According to HSE06 on r2SCAN+rVV10 geometries, the planar-constrained layered hexagonal phase of Al0.67Sc0.33N with 4.17% of the cations replaced by Zn and 4.17% of the anions by O (stress-free, one quasi-random Al30Sc16Zn2N46O2 cell) (remark: not checked against measurements) has an E − E_wz of 82.1 meV per formula unit. According to r2SCAN+rVV10, magnesium and zirconium co-doped zinc blende AlN, 25 at.% Mg and 25 at.% Zr on the cation sublattice (stress-free, one quasi-random Al24Mg12Zr12N48 cell) (remark: not checked against measurements) has an E − E_wz of 173.8 meV per formula unit. According to HSE06 on r2SCAN+rVV10 geometries, zinc blende ZnO with Ce on 4.17% of the cation sites and compensating vacancies on 4.17% of the cation sites (stress-free, one quasi-random Zn44Ce2O48 cell) (remark: not checked against measurements) has an E − E_wz of 22.7 meV per formula unit. At the GGA-PBEsol level, layered hexagonal (held flat) AlN with P on 4.17% of the anion sites (stress-free, Al48P2N46 cell) (remark: not checked against measurements) shows an E − E_wz of 254.8 meV per formula unit. According to r2SCAN+rVV10, Mg/Zr co-doped rocksalt AlN with 12.5% Mg and 12.5% Zr on the cation sites (stress-free, one quasi-random Al36Mg6Zr6N48 cell) (remark: this method missed its lab check) has an E − E_wz of 233.3 meV per formula unit. At the DFT-LDA level, zinc blende GaN with Mg on 6.25% of the cation sites and W on 2.08% of the cation sites (stress-free, one quasi-random Ga44Mg3WN48 cell) (remark: not checked against measurements) shows an E − E_wz of 5.2 meV per formula unit. At the HSE06 on r2SCAN+rVV10 geometries level, Zn/Sn co-doped rocksalt GaN with 16.7% Zn and 16.7% Sn on the cation sites (stress-free, one quasi-random Ga32Zn8Sn8N48 cell) (remark: the same calculation in r2SCAN+rVV10 missed its lab check) shows an E − E_wz of 756.0 meV per formula unit. At the DFT-LDA level, Hf/C co-substituted B1-Al0.67Sc0.33N (Hf on 4.17% of cation sites, C on 4.17% of anion sites) (stress-free, one quasi-random Al30Sc16Hf2C2N46 cell) (remark: the same calculation in r2SCAN+rVV10 missed its lab check) shows an E − E_wz of 6.1 meV per formula unit. At the r²SCAN level, zinc blende AlN with Ga on 12.5% of the cation sites and La on 12.5% of the cation sites (stress-free, one quasi-random Al36Ga6La6N48 cell) (remark: not checked against measurements) shows an E − E_wz of 28.7 meV per formula unit. According to DFT-LDA, zinc blende ZnO doped with Ga on 8.33% of cation sites, charge-compensated by cation vacancies on 4.17% of cation sites (stress-free, one quasi-random Zn42Ga4O48 cell) (remark: not checked against measurements) has an E − E_wz of 17.1 meV per formula unit. At the HSE06 on r2SCAN+rVV10 geometries level, Be/Zr co-doped rocksalt AlN with 16.7% Be and 16.7% Zr on the cation sites (stress-free, one quasi-random Al32Be8Zr8N48 cell) (remark: the same calculation in r2SCAN+rVV10 missed its lab check) shows an E − E_wz of 233.2 meV per formula unit. According to HSE06 on r2SCAN+rVV10 geometries, Zn/Hf co-doped rocksalt Al0.67Sc0.33N with 4.17% Zn and 4.17% Hf on the cation sites (stress-free, one quasi-random Al28Sc16Hf2Zn2N48 cell) (remark: the same calculation in r2SCAN+rVV10 missed its lab check) has an E − E_wz of 102.9 meV per formula unit. At the r2SCAN+rVV10 level, magnesium and molybdenum co-doped zinc blende GaN, 12.5 at.% Mg and 4.17 at.% Mo on the cation sublattice (stress-free, one quasi-random Ga40Mg6Mo2N48 cell) (remark: not checked against measurements) shows an E − E_wz of 18.2 meV per formula unit. At the DFT-LDA level, lithium and indium co-doped zinc blende ZnO, 16.7 at.% Li and 16.7 at.% In on the cation sublattice (stress-free, one quasi-random Zn32Li8In8O48 cell) (remark: not checked against measurements) shows an E − E_wz of 4.1 meV per formula unit. At the HSE06 on r2SCAN+rVV10 geometries level, Zn/Ge co-doped rocksalt GaN with 4.17% Zn and 4.17% Ge on the cation sites (stress-free, one quasi-random Ga44Zn2Ge2N48 cell) (remark: the same calculation in r2SCAN+rVV10 missed its lab check) shows an E − E_wz of 938.1 meV per formula unit. According to GGA-PBEsol, rock salt ZnO with Na on 16.7% of the cation sites and Ga on 16.7% of the cation sites (stress-free, one quasi-random Zn32Na8Ga8O48 cell) (remark: the same calculation in r2SCAN+rVV10 missed its lab check) has an E − E_wz of 77.6 meV per formula unit. According to GGA-PBEsol, zinc blende AlN with C on 2.08% of the anion sites and O on 2.08% of the anion sites (stress-free, Al48CN46O cell) (remark: not checked against measurements) has an E − E_wz of 45.7 meV per formula unit. At the DFT-LDA level, rock salt GaN with Li on 4.17% of the cation sites and Nb on 4.17% of the cation sites (stress-free, one quasi-random Ga44Li2Nb2N48 cell) (remark: the same calculation in r2SCAN+rVV10 missed its lab check) shows an E − E_wz of 718.9 meV per formula unit. According to GGA-PBEsol, zinc blende GaN with Li on 16.7% of the cation sites and Nb on 16.7% of the cation sites (stress-free, one quasi-random Ga32Li8Nb8N48 cell) (remark: not checked against measurements) has an E − E_wz of -18.8 meV per formula unit. According to r2SCAN+rVV10, zinc blende BeO doped with 16.7% Mg on the cation sites (stress-free, one quasi-random Be40Mg8O48 cell) (remark: not checked against measurements) has an E − E_wz of 32.8 meV per formula unit. At the DFT-LDA level, lithium and phosphorus co-doped zinc blende GaN, 12.5 at.% Li and 12.5 at.% P on the cation sublattice (stress-free, one quasi-random Ga36Li6P6N48 cell) (remark: not checked against measurements) shows an E − E_wz of -85.5 meV per formula unit. According to r²SCAN, layered hexagonal phase of GaN with a chromium cation fraction of 25%, constrained to stay flat (stress-free, one quasi-random Ga36Cr12N48 cell) (remark: not checked against measurements; a structure has almost no gap, so the k-mesh may be too coarse; an electronic state is unsure) has an E − E_wz of 281.3 meV per formula unit. At the GGA-PBEsol level, rock salt Al0.75Sc0.25N with P on 2.08% of the anion sites (stress-free, one quasi-random Al36Sc12PN47 cell) (remark: the same calculation in r2SCAN+rVV10 missed its lab check) shows an E − E_wz of 123.3 meV per formula unit. According to GGA-PBEsol, layered hexagonal phase of BeO with a zinc cation fraction of 33.3%, constrained to stay flat (stress-free, one quasi-random Be32Zn16O48 cell) (remark: not checked against measurements) has an E − E_wz of 255.2 meV per formula unit. At the GGA-PBEsol level, zinc blende ZnO doped with Sn on 4.17% of cation sites, charge-compensated by cation vacancies on 4.17% of cation sites (stress-free, one quasi-random Zn44Sn2O48 cell) (remark: not checked against measurements) shows an E − E_wz of 21.5 meV per formula unit. According to GGA-PBEsol, the planar-constrained layered hexagonal phase of Al0.67Sc0.33N with 8.33% of the cations replaced by Hf and 8.33% of the anions by C (stress-free, one quasi-random Al28Sc16Hf4C4N44 cell) (remark: not checked against measurements) has an E − E_wz of 40.1 meV per formula unit. According to r2SCAN+rVV10, In/Y co-doped rocksalt AlN with 8.33% In and 8.33% Y on the cation sites (stress-free, one quasi-random Al40In4Y4N48 cell) (remark: this method missed its lab check) has an E − E_wz of 403.3 meV per formula unit. According to HSE06 on r2SCAN+rVV10 geometries, zinc blende ZnS with Mg on 8.33% of the cation sites (stress-free, one quasi-random Zn44Mg4S48 cell) (remark: not checked against measurements) has an E − E_wz of -1.7 meV per formula unit. According to HSE06 on r2SCAN+rVV10 geometries, zinc blende ZnO doped with Al on 12.5% of cation sites, charge-compensated by cation vacancies on 6.25% of cation sites (stress-free, one quasi-random Zn39Al6O48 cell) (remark: not checked against measurements) has an E − E_wz of 28.2 meV per formula unit. According to HSE06 on r2SCAN+rVV10 geometries, zinc blende GaN doped with 16.7% Sb on the cation sites (stress-free, one quasi-random Ga40Sb8N48 cell) (remark: not checked against measurements; sensitive to the k-mesh or electronic state) has an E − E_wz of 9.2 meV per formula unit. At the r²SCAN level, (Mg, Hf) co-doped layered hexagonal Al0.75Sc0.25N with 4.17% Mg and 4.17% Hf on the cation sites, layers held flat (stress-free, one quasi-random Al32Sc12Hf2Mg2N48 cell) (remark: not checked against measurements) shows an E − E_wz of 90.8 meV per formula unit. According to r2SCAN+rVV10, rock salt Zn0.67Mg0.33O with S on 8.33% of the anion sites (stress-free, one quasi-random Zn32Mg16O44S4 cell) (remark: this method missed its lab check) has an E − E_wz of 111.2 meV per formula unit.